Computed values

formula; system; functional; remark; result
surface reaction cyclo[CH₂CH₂CH₂CHCHCH](ads) → chd(ads) + H(ads) on Rh(111); chd: 1,3-cyclohexadiene; RPBE//rev-vdW-DF2; not checked against measurements; reaction energy with each species adsorbed separately -0.04 eV
surface reaction NH₂* + O* ⟶ NH* + OH* on the W(110) slab; -; rev-vdW-DF2; not checked against measurements; reaction energy with each species adsorbed separately 0.31 eV
MoOCl₂* → MoOCl* + Cl* on the Si-terminated Mo₅Si₃(110) surface; -; RPBE//rev-vdW-DF2; this method puts whole depositions too far uphill; reaction energy with each species adsorbed separately -0.17 eV
reaction TiCp2* → Ti(cyclo[CCHCHCHCH])(Cp)* + H* on Al-terminated Al3Ti(110); -; RPBE//rev-vdW-DF2; "this method puts whole depositions too far uphill; a bond is so stretched that an adsorbate may be little more than its pieces"; reaction energy with each species adsorbed separately -0.23 eV
dissociation of adsorbed SiHCl into adsorbed SiH and Cl on the Co/Si-terminated CoSi(100) surface; -; optB88-vdW//rev-vdW-DF2; not checked against measurements; reaction energy with each species adsorbed separately 0.16 eV
the reaction HCl* → Cl* + H* on Al/Sc-terminated Al3Sc(111) precovered with 8.6 Cl per nm²; 1.16 nm² cell; r2SCAN+rVV10//rev-vdW-DF2; not checked against measurements; reaction energy with each species adsorbed separately -1.60 eV
formation of Al(CH₃CH(CH₂)CH₃)3Cl* and Rh(PF₃)₂* from Al(CH₃CH(CH₂)CH₃)3* and RhCl(PF₃)₂* on the Al/Rh termination of RhAl(110); -; rev-vdW-DF2; this method puts whole depositions too far uphill; reaction energy with each species adsorbed separately -0.48 eV
surface reaction SiBr₃I(a) → SiBr₂I(a) + Br(a) on the Si termination of hexagonal MoSi₂(10-11); -; rev-vdW-DF2; "not checked against measurements; the surface itself rearranges"; reaction energy with each species adsorbed separately -1.33 eV
hydroxylated α-quartz SiO₂(0001) (9.7 geminal silanols/nm²); etch step (*O)2SiF2 + Cl2(g) → (*O)SiClF2 + *OCl (Cl2 breaking the Si-O back bond), lateral cell size: 1.44 nm²; r2SCAN+rVV10; "not checked against measurements; a ligand bridges two atoms, which the equation doesn't show"; ΔE_rxn from isolated reactants to product 1.98 eV
surface reaction CH₂CCH* + O* ⟶ CH₂CC* + OH* on the Mo(111) slab; -; RPBE//rev-vdW-DF2; not checked against measurements; reaction energy with each species adsorbed separately 0.02 eV
bare TiN(100); reaction WCl5 → WCl4* + Cl*, 1.16 nm² cell; r2SCAN+rVV10; not checked against measurements; final-state energy with products adsorbed, relative to reactants at infinite separation -5.90 eV
reaction SiHI₂* → SiHI* + I* on Ru/Si-terminated CsCl-type RuSi(110); -; optB88-vdW//rev-vdW-DF2; not checked against measurements; reaction energy with each species adsorbed separately 0.09 eV
amorphous Al₂O₃ with 7.2 OH/nm²; "reaction [C4H10O3Si]H* + MoO2Cl2 → [C4H10O3Si]MoO2Cl* + HCl at a full inhibitor layer of butyltrihydroxysilane (bound by Si(nBu)(OH)3 + OH* → SiC4H11O3* + H2O; 3.6 per nm²), less one molecule per cell,, 1.11 nm² periodic slab model"; rev-vdW-DF2//r2SCAN+rVV10; "not checked against measurements; one patch of a glass that a learned potential made; the reference layer relaxed to a lower form; the slab has a lower form"; final-state energy with products adsorbed, relative to reactants at infinite separation -0.19 eV
Si(100)-(2×1) with two H per dimer, one on each dimer atom; reaction PCl3 → PCl2* + Cl* (opening one of the surface's Si-Si bonds), 1.18 nm² periodic slab model; rev-vdW-DF2//r2SCAN+rVV10; not checked against measurements; annealed-surface reaction energy, separated reactants to adsorbed products -0.89 eV
CFO* dissociation to CO* + F* at the (0001) surface of cobalt; -; r2SCAN+rVV10//rev-vdW-DF2; not checked against measurements; reaction energy with each species adsorbed separately -1.52 eV
Cu (111), bare; "reaction SiH2I2 → SiHI2* + H* at a full inhibitor layer of butanethiol (bound by BuSH → C4H9S* + ½ H2; 6.1 per nm²), 1.48 nm² periodic slab model"; r2SCAN+rVV10; "not checked against measurements; other bonds change too; the inhibitors move aside, over an unknown barrier"; final-state energy with products adsorbed, relative to reactants at infinite separation 1.63 eV
hydroxylated bixbyite In2O3(111), with 3.4 bridging OH per nm²; etch step HCl(g) → Cl (on 1 In) + H (on 1 O) (HCl splitting its H-Cl bond, starting over In and O), 1.78 nm² cell; r2SCAN+rVV10; not checked against measurements; ΔE_rxn from isolated reactants to product -1.97 eV
amorphous HfO2 with 6.7 OH per nm²; reaction OH* + MeSO3H → O3SMe* + H2O (MeSO3H = methanesulfonic acid), 1.19 nm² cell; ωB97M-V//r2SCAN+rVV10; "not checked against measurements; one patch of a glass that a learned potential made"; "final-state energy with products adsorbed, relative to reactants at infinite separation -2.16 eV; reaction energy from the separated reactants to the separated products, with the surface annealed -0.95 eV"
bare Ru(0001); reaction SiMe3(NMe2) → SiMe3* + NMe2* (SiMe3(NMe2) = (dimethylamino)trimethylsilane), 1.01 nm² cell; rev-vdW-DF2//r2SCAN+rVV10; not checked against measurements; annealed-surface reaction energy, separated reactants to adsorbed products -1.72 eV
SiH₃I* → SiH₂I* + H* on the Si-terminated NiSi₂(111) surface; -; RPBE//rev-vdW-DF2; not checked against measurements; reaction energy with each species adsorbed separately -0.70 eV
a-Si₃N₄ slab terminated by NH₂ (4.3 nm⁻²) and NH (4.3 nm⁻²); "reaction [C4H10N]H* + Ru(EtCp)2 → [C4H10N]Ru(EtCp)* + EtCpH (Ru(EtCp)2 = bis(ethylcyclopentadienyl)ruthenium) at a full inhibitor layer of butylamine (bound by BuNH2 → C4H11N*; 1.7 per nm²), 1.16 nm² periodic slab model"; HSE06-D3(BJ)//r2SCAN+rVV10; "not checked against measurements; its edge-sharing tetrahedra may be unusually reactive; one patch of a glass that a learned potential made; other bonds change too; the slab has a lower form"; overall energy change of reaction from isolated reactants to isolated products 1.01 eV
carbon-doped oxide (SiCOH) with one CH3 per Si (amorphous Si₂₂C₂₂O₃₃H₆₆ model); reaction Si-O + H2 → Si-H + H-O of one molecule with one Si-O bond, lowest obtained in a survey of bonds of the same type; r2SCAN+rVV10; "this method missed its lab check on reaction energies; the glass is a bond-switching model"; product-state energy with the free molecule plus empty glass as the zero of energy (negative = more stable) 0.81 eV
dissociation of adsorbed CHNH₂ into adsorbed NH₂ and CH on the Si-terminated NbSi₂(10-12) surface; -; RPBE//rev-vdW-DF2; "not checked against measurements; the surface itself rearranges"; reaction energy with each species adsorbed separately -1.38 eV
otherwise clean Si(001)-2×1, with its top layer of Ge; "reaction SiHCl* → Si* + HCl(g) (elimination from an adsorbed fragment; the group's Cl leaves with one of its own H atoms) bridging the two atoms of one dimer (Ge and Ge), 2.36 nm² cell"; r2SCAN+rVV10; not checked against measurements; "net reaction energy to the desorbed, separated products 2.35 eV; surface reaction energy excluding product desorption 2.00 eV; product desorption energy 0.35 eV"
amorphous Ta₂O₅ with 4.7 OH/nm²; "reaction O-[C5H13O2Si]* + MoO2Cl2 → O-MoO2Cl* + [C5H13O2Si]Cl at a full inhibitor layer of trimethoxy(propyl)silane (bound by Si(nPr)(OMe)3 + H* → SiC5H13O2* + CH4O; 1.6 per nm²), less one molecule per cell,, 1.27 nm² periodic slab model"; optB88-vdW//r2SCAN+rVV10; "not checked against measurements; one patch of a glass that a learned potential made; the separated products may be too high; the slab has a lower form"; overall energy change of reaction from isolated reactants to isolated products 0.76 eV
the reaction HiPr-amd* → iPr-amd* + H* on Al/Co-terminated CoAl(110); HiPr-amd: N,N'-diisopropylacetamidine, iPr-amd: N,N'-diisopropylacetamidinate; RPBE//rev-vdW-DF2; "not checked against measurements; the program warned about an electronic state"; reaction energy with each species adsorbed separately -0.42 eV
surface reaction CH₂CH(CH₂)O* + O* ⟶ CH₂CH(CH)O* + OH* on the Ir(211) slab; -; r2SCAN+rVV10//rev-vdW-DF2; not checked against measurements; reaction energy with each species adsorbed separately -0.37 eV
Ta–ligand bond scission (Ta((CH₃)₃CN)(NH₂)* → Ta(NH₂)* + (CH₃)₃CN*) on the N termination of ε-TaN(10-11); -; RPBE//rev-vdW-DF2; this method puts whole depositions too far uphill; reaction energy with each species adsorbed separately 0.51 eV
reaction of adsorbed SiH₄ with adsorbed Br to form adsorbed SiH₃ and adsorbed HBr on the Si-terminated (111) surface of TiSi₂ in the C54 structure; -; r2SCAN+rVV10//rev-vdW-DF2; "not checked against measurements; a pose with a barely broken bond is lower"; reaction energy with each species adsorbed separately 0.72 eV
reaction CoCp(CO)2* → Co(CO)2* + (Cp)* on Co/Si-terminated CoSi2(110); -; RPBE//rev-vdW-DF2; this method puts whole depositions too far uphill; reaction energy with each species adsorbed separately -0.66 eV
reaction Cu(hfac)2* → Cu(CF3C(O)CC(CF3)O)(hfac)* + H* on Al-terminated θ-CuAl2(001); hfac: hexafluoroacetylacetonate; optB88-vdW//rev-vdW-DF2; this method puts whole depositions too far uphill; reaction energy with each species adsorbed separately 0.61 eV
elementary step CHCHCHCHC* → CCHCHCHC* + H* on the Al-terminated (110) surface of γ-TiAl; -; r2SCAN+rVV10//rev-vdW-DF2; "not checked against measurements; the slab's lower magnetic state isn't used"; reaction energy with each species adsorbed separately -0.54 eV